{"compound": "UNBr", "space_group": "Cmme", "method": "r2SCAN+rVV10", "density [g/cm³]": 8.81, "energy above competing phases [meV/atom]": -114, "cohesive energy [eV/atom]": 5.93, "states at Fermi level [per eV per atom]": 0.58}
{"compound": "Au1 Cl1 I1", "space_group": "C2/c, no. 15", "method": "r²SCAN", "theoretical band gap [eV]": 0.69}
{"compound": "Co3Be3BP2", "space_group": "P-62m", "method": "r²SCAN", "magnetic moment [μB/atom]": 0.00}
{"compound": "B2 Ba2 Ca1 O6", "space_group": "R-3m, no. 166", "method": "r²SCAN", "theoretical band gap [eV]": 5.03}
{"compound": "MgTcH8", "space_group": "P-1", "method": "r²SCAN", "density [g/cm³]": 2.75, "energy above competing phases [meV/atom]": 53, "cohesive energy [eV/atom]": 2.76}
{"compound": "Nb1 O6 Os1 Rb2", "space_group": "P6_3mc, no. 186", "method": "r²SCAN", "formation energy [eV/atom]": -2.03}
{"compound": "Ag1 Bi1 Fe2 O5", "space_group": "P4/mmm, no. 123", "method": "r2SCAN+rVV10", "largest atomic moment [μB]": 3.56, "magnetisation [T]": 0.00, "lead of parallel spins over the best other order [meV per magnetic atom]": -400.8}
{"compound": "Cs2InGaSe4", "space_group": "C2/m", "method": "HSE", "theoretical least direct gap [eV]": 2.04}
{"compound": "B2 Ba1 F2 O3", "space_group": "P31m, no. 157", "method": "HSE", "theoretical least direct gap [eV]": 9.01}
{"compound": "γ-lithium orthothiophosphate", "method": "HSE", "theoretical band gap [eV]": 3.91}
{"compound": "Eu1 Mg2 N2", "space_group": "P-3m1, no. 164", "method": "r²SCAN", "volume [Å³/atom]": 13.9}
{"compound": "B1 Ir1 Pt8", "space_group": "P-31m, no. 162", "method": "GGA-PBE", "density [g/cm³]": 19.67, "energy above competing phases [meV/atom]": 73, "cohesive energy [eV/atom]": 5.79, "states at Fermi level [per eV per atom]": 1.26}